## hydroxylated monoclinic HfO2(-111) surface carrying 2.3 terminal and 2.3 bridging OH per nm², modified by F substitution of OH at 3.1 per nm², recoil ejection of F from the surface, F knocked outward at 0° to the surface normal, starting 0.81 Å below the highest atom, 2 F-Hf bonds to the substrate, 1.31 nm² supercell at 0 K
r²SCAN results
remark: not checked against measurements
frozen-atom removal energy (to take neutral F far away with every atom frozen): 7.03 eV